Computed values

When polar orthorhombic (Pca21) Hf0.5Zr0.5O2 with Ti on 6.25% of the cation sites ((111) film at +2% biaxial strain, one quasi-random Hf15Zr15Ti2O64 cell, uniform polarization reversal with the polar and spacer layers swapping roles) is calculated with DFT (r2SCAN) (remark: not checked against measurements), the energy of the switched state relative to the initial state, with the dopant sites unchanged is 0.1 meV per formula unit and the Psp (half the switching charge along c) is 40.8 μC/cm².
When aluminum-doped HfO2 in the polar Pca2_1 phase, Al on 6.25% of cation sites with compensating V_O on 1.56% of O sites (stress-free, one quasi-random Hf30Al2O63 cell, uniform polarization reversal with the polar and spacer layers swapping roles) is calculated with DFT (PBEsol) (remark: not checked against measurements), the energy of the switched state relative to the initial state, with the dopant sites unchanged is 22.9 meV per formula unit and the Psp (half the switching charge along c) is 45.7 μC/cm².
We ran r2SCAN+rVV10 on calcium-doped Hf0.5Zr0.5O2 in the polar Pca2_1 phase, Ca on 3.12% of cation sites with compensating V_O on 1.56% of O sites ((111) film at +2% biaxial strain, one quasi-random Zr16Hf15CaO63 cell, uniform polarization reversal with the polar and spacer layers swapping roles) (remark: not checked against measurements) and found that its energy of the switched state relative to the initial state, with the dopant sites unchanged is 10.3 meV per formula unit, its Psp (half the switching charge along c) is 44.9 μC/cm² and its out-of-plane spontaneous polarization is 25.5 μC/cm².
We ran DFT (r2SCAN) on Pca2_1 Hf0.5Zr0.5O2:Ge with 3.12% Ge on the cation sublattice and 1.56% uncompensated O vacancies on the O sublattice (stress-free, one quasi-random Zr16Hf15GeO63 cell, uniform polarization reversal with the polar and spacer layers swapping roles) (remark: not checked against measurements) and found that its energy of the switched state relative to the initial state, with the dopant sites unchanged is 15.8 meV per formula unit and its Psp (half the switching charge along c) is 46.8 μC/cm².
We ran r2SCAN+rVV10 on magnesium-doped ZrO2 in the polar Pca2_1 phase, Mg on 3.12% of cation sites with compensating V_O on 1.56% of O sites ((001) film at +3% biaxial strain, one quasi-random Zr31MgO63 cell, uniform polarization reversal with the polar and spacer layers swapping roles) (remark: not checked against measurements) and found that its energy of the switched state relative to the initial state, with the dopant sites unchanged is 9.2 meV per formula unit and its Psp (half the switching charge along c) is 36.1 μC/cm².
We ran DFT (r2SCAN) on orthorhombic Pca2_1 HfO2:Si with Si on 6.25% of cation sites and the dopants put into adjacent cation planes in turn, the planes normal to the polar phase's c axis (stress-free, Hf30Si2O64 cell, uniform polarization reversal with the polar and spacer layers swapping roles) (remark: not checked against measurements) and found that its energy of the switched state relative to the initial state, with the dopant sites unchanged is -9.5 meV per formula unit and its Psp (half the switching charge along c) is 43.7 μC/cm².
When manganese-doped ZrO2 in the polar Pca2_1 phase, Mn on 6.25% of cation sites with compensating V_O on 3.12% of O sites (stress-free, one quasi-random Zr30Mn2O62 cell, uniform polarization reversal through the tetragonal structure) is calculated with DFT-LDA (remark: not checked against measurements), the energy of the switched state relative to the initial state, with the dopant sites unchanged is 16.1 meV per formula unit and the Psp (half the switching charge along c) is 47.5 μC/cm².
We ran DFT (r2SCAN) on strontium-doped Hf0.5Zr0.5O2 in the polar Pca2_1 phase, Sr on 3.12% of cation sites with compensating V_O on 1.56% of O sites (stress-free, one quasi-random Zr16Hf15SrO63 cell, uniform polarization reversal through the tetragonal structure) (remark: not checked against measurements) and found that its energy of the switched state relative to the initial state, with the dopant sites unchanged is 27.8 meV per formula unit and its Psp (half the switching charge along c) is 46.8 μC/cm².
We ran DFT-LDA on polar orthorhombic (Pca21) HfO2 with Ce on 12.5% of the cation sites, with the dopants filling adjacent cation planes in turn, normal to the polar phase's c axis (stress-free, Hf28Ce4O64 cell, uniform polarization reversal with the polar and spacer layers swapping roles) (remark: not checked against measurements) and found that its energy of the switched state relative to the initial state, with the dopant sites unchanged is 0.0 meV per formula unit and its Psp (half the switching charge along c) is 50.5 μC/cm².
We ran r2SCAN+rVV10 on Pca2_1 HfO2:Sn with 3.12% Sn on the cation sublattice and 1.56% uncompensated O vacancies on the O sublattice (stress-free, one quasi-random Hf31SnO63 cell, uniform polarization reversal with the polar and spacer layers swapping roles) (remark: not checked against measurements) and found that its energy of the switched state relative to the initial state, with the dopant sites unchanged is 20.2 meV per formula unit and its Psp (half the switching charge along c) is 51.6 μC/cm².
When polar orthorhombic (Pca21) HfO2 with Ca on 3.12% of the cation sites and compensating vacancies on 1.56% of the O sites (stress-free, one quasi-random Hf31CaO63 cell, uniform polarization reversal with the polar and spacer layers swapping roles) is calculated with DFT (PBEsol) (remark: not checked against measurements), the energy of the switched state relative to the initial state, with the dopant sites unchanged is 18.1 meV per formula unit and the Psp (half the switching charge along c) is 50.4 μC/cm².
We ran DFT (PBEsol) on polar orthorhombic (Pca21) HfO2 with Mo on 6.25% of the cation sites and compensating vacancies on 3.12% of the cation sites (stress-free, one quasi-random Hf29Mo2O64 cell, uniform polarization reversal with the polar and spacer layers swapping roles) (remark: not checked against measurements) and found that its energy of the switched state relative to the initial state, with the dopant sites unchanged is 7.4 meV per formula unit and its Psp (half the switching charge along c) is 56.5 μC/cm².
When Lu/Nb co-substituted Pca2₁ ZrO2 (Lu on 12.5% of cation sites, Nb on 12.5% of cation sites) (stress-free, one quasi-random Zr24Lu4Nb4O64 cell, uniform polarization reversal with the polar and spacer layers swapping roles) is calculated with DFT (r2SCAN) (remark: not checked against measurements), the energy of the switched state relative to the initial state, with the dopant sites unchanged is -3.7 meV per formula unit and the Psp (half the switching charge along c) is 50.5 μC/cm².
When polar orthorhombic (Pca21) HfO2 with Ce on 6.25% of the cation sites ((111) film at 0% biaxial strain, one quasi-random Hf30Ce2O64 cell, uniform polarization reversal with the polar and spacer layers swapping roles) is calculated with r2SCAN+rVV10 (remark: not checked against measurements), the energy of the switched state relative to the initial state, with the dopant sites unchanged is 0.0 meV per formula unit, the Psp (half the switching charge along c) is 51.5 μC/cm² and the out-of-plane spontaneous polarization is 30.0 μC/cm².
We ran DFT-LDA on cation–anion codoped Pca2₁ ZrO2 (Al on 3.12% of cation sites, F on 1.56% of anion sites) (stress-free, one quasi-random Zr31AlO63F cell, uniform polarization reversal with the polar and spacer layers swapping roles) (remark: not checked against measurements) and found that its energy of the switched state relative to the initial state, with the dopant sites unchanged is 15.9 meV per formula unit and its Psp (half the switching charge along c) is 52.6 μC/cm².
When polar orthorhombic (Pca21) ZrO2 with Ca on 3.12% of the cation sites and compensating vacancies on 1.56% of the O sites ((001) film at +1% biaxial strain, one quasi-random Zr31CaO63 cell, uniform polarization reversal through the tetragonal structure) is calculated with DFT (r2SCAN) (remark: not checked against measurements), the energy of the switched state relative to the initial state, with the dopant sites unchanged is 11.5 meV per formula unit and the Psp (half the switching charge along c) is 43.1 μC/cm².
We ran DFT-LDA on polar orthorhombic (Pca21) HfO2 with Gd on 12.5% of the cation sites and Ta on 12.5% of the cation sites (stress-free, one quasi-random Hf24Gd4Ta4O64 cell, uniform polarization reversal with the polar and spacer layers swapping roles) (remark: not checked against measurements) and found that its energy of the switched state relative to the initial state, with the dopant sites unchanged is -7.9 meV per formula unit and its Psp (half the switching charge along c) is 55.6 μC/cm².
When polar orthorhombic (Pca21) ZrO2 with Ti on 6.25% of the cation sites ((001) film at +2% biaxial strain, one quasi-random Zr30Ti2O64 cell, uniform polarization reversal with the polar and spacer layers swapping roles) is calculated with DFT (PBEsol) (remark: not checked against measurements), the energy of the switched state relative to the initial state, with the dopant sites unchanged is 0.0 meV per formula unit and the Psp (half the switching charge along c) is 42.8 μC/cm².
When polar orthorhombic (Pca21) Hf0.5Zr0.5O2 with Y on 6.25% of the cation sites and compensating vacancies on 1.56% of the O sites ((001) film at +2% biaxial strain, one quasi-random Hf15Zr15Y2O63 cell, uniform polarization reversal with the polar and spacer layers swapping roles) is calculated with r2SCAN+rVV10 (remark: not checked against measurements), the energy of the switched state relative to the initial state, with the dopant sites unchanged is 9.2 meV per formula unit and the Psp (half the switching charge along c) is 41.4 μC/cm².
We ran DFT (PBEsol) on Y/Nb co-substituted Pca2₁ ZrO2 (Y on 6.25% of cation sites, Nb on 6.25% of cation sites) (stress-free, one quasi-random Zr28Y2Nb2O64 cell, uniform polarization reversal through the tetragonal structure) (remark: not checked against measurements) and found that its energy of the switched state relative to the initial state, with the dopant sites unchanged is -3.0 meV per formula unit and its Psp (half the switching charge along c) is 53.8 μC/cm².
When polar orthorhombic (space group No. 29) HfO2 co-substituted with La (3.12% of cation sites) and Gd (3.12% of cation sites) plus compensating O-site vacancies (1.56% of O sites) (stress-free, one quasi-random Hf30LaGdO63 cell, uniform polarization reversal with the polar and spacer layers swapping roles) is calculated with DFT-LDA (remark: not checked against measurements), the energy of the switched state relative to the initial state, with the dopant sites unchanged is 21.1 meV per formula unit and the Psp (half the switching charge along c) is 51.0 μC/cm².
We ran DFT (r2SCAN) on polar orthorhombic (Pca21) ZrO2 with Te on 6.25% of the cation sites (stress-free, one quasi-random Zr30Te2O64 cell, uniform polarization reversal with the polar and spacer layers swapping roles) (remark: not checked against measurements) and found that its energy of the switched state relative to the initial state, with the dopant sites unchanged is 0.0 meV per formula unit and its Psp (half the switching charge along c) is 47.7 μC/cm².
We ran DFT-LDA on polar orthorhombic (Pca21) ZrO2 with Sc on 6.25% of the cation sites and compensating vacancies on 1.56% of the O sites ((111) film at -1% biaxial strain, one quasi-random Zr30Sc2O63 cell, uniform polarization reversal through the tetragonal structure) (remark: not checked against measurements) and found that its energy of the switched state relative to the initial state, with the dopant sites unchanged is 2.3 meV per formula unit and its Psp (half the switching charge along c) is 53.5 μC/cm².
We ran DFT (r2SCAN) on polar orthorhombic (Pca21) HfO2 with La on 6.25% of the cation sites and compensating vacancies on 1.56% of the O sites (stress-free, one quasi-random Hf30La2O63 cell, uniform polarization reversal with the polar and spacer layers swapping roles) (remark: not checked against measurements) and found that its energy of the switched state relative to the initial state, with the dopant sites unchanged is 28.2 meV per formula unit and its Psp (half the switching charge along c) is 44.5 μC/cm².
We ran DFT-LDA on nickel-doped HfO2 in the polar Pca2_1 phase, Ni on 3.12% of cation sites with compensating V_O on 1.56% of O sites (stress-free, one quasi-random Hf31NiO63 cell, uniform polarization reversal with the polar and spacer layers swapping roles) (remark: not checked against measurements) and found that its energy of the switched state relative to the initial state, with the dopant sites unchanged is 24.1 meV per formula unit and its Psp (half the switching charge along c) is 53.1 μC/cm².
When barium-doped ZrO2 in the polar Pca2_1 phase, Ba on 3.12% of cation sites with compensating V_O on 1.56% of O sites ((001) film at +1% biaxial strain, one quasi-random Zr31BaO63 cell, uniform polarization reversal through the tetragonal structure) is calculated with DFT (r2SCAN) (remark: not checked against measurements; the tetragonal structure is no minimum here, so the path may pass by others), the energy of the switched state relative to the initial state, with the dopant sites unchanged is 38.3 meV per formula unit and the Psp (half the switching charge along c) is 40.6 μC/cm².
When cation–anion codoped Pca2₁ Hf0.5Zr0.5O2 (Gd on 3.12% of cation sites, F on 1.56% of anion sites) (stress-free, one quasi-random Zr16Hf15GdO63F cell, uniform polarization reversal with the polar and spacer layers swapping roles) is calculated with r2SCAN+rVV10 (remark: not checked against measurements), the energy of the switched state relative to the initial state, with the dopant sites unchanged is 15.1 meV per formula unit and the Psp (half the switching charge along c) is 52.4 μC/cm².
When polar orthorhombic (Pca21) ZrO2 with Ti on 6.25% of the cation sites (stress-free, one quasi-random Zr30Ti2O64 cell, uniform polarization reversal with the polar and spacer layers swapping roles) is calculated with DFT-LDA (remark: not checked against measurements), the energy of the switched state relative to the initial state, with the dopant sites unchanged is 0.0 meV per formula unit and the Psp (half the switching charge along c) is 56.7 μC/cm².
When scandium-doped Hf0.5Zr0.5O2 in the polar Pca2_1 phase, Sc on 6.25% of cation sites with compensating V_O on 1.56% of O sites ((001) film at +3% biaxial strain, one quasi-random Hf15Zr15Sc2O63 cell, uniform polarization reversal with the polar and spacer layers swapping roles) is calculated with DFT-LDA (remark: not checked against measurements), the energy of the switched state relative to the initial state, with the dopant sites unchanged is 4.9 meV per formula unit and the Psp (half the switching charge along c) is 43.2 μC/cm².
We ran r2SCAN+rVV10 on cadmium-doped HfO2 in the polar Pca2_1 phase, Cd on 3.12% of cation sites with compensating V_O on 1.56% of O sites (stress-free, one quasi-random Hf31CdO63 cell, uniform polarization reversal with the polar and spacer layers swapping roles) (remark: not checked against measurements) and found that its energy of the switched state relative to the initial state, with the dopant sites unchanged is 15.3 meV per formula unit and its Psp (half the switching charge along c) is 51.1 μC/cm².
We ran DFT (r2SCAN) on polar orthorhombic (Pca21) Hf0.25Zr0.75O2 with uncompensated vacancies on 3.12% of the O sites (stress-free, one quasi-random Zr24Hf8O62 cell, uniform polarization reversal with the polar and spacer layers swapping roles) (remark: not checked against measurements; an electronic state is unsure) and found that its energy of the switched state relative to the initial state, with the dopant sites unchanged is 14.1 meV per formula unit.
We ran DFT-LDA on cation–anion codoped Pca2₁ Hf0.5Zr0.5O2 (Al on 3.12% of cation sites, F on 1.56% of anion sites) (stress-free, one quasi-random Zr16Hf15AlO63F cell, uniform polarization reversal with the polar and spacer layers swapping roles) (remark: not checked against measurements) and found that its energy of the switched state relative to the initial state, with the dopant sites unchanged is 16.2 meV per formula unit and its Psp (half the switching charge along c) is 53.1 μC/cm².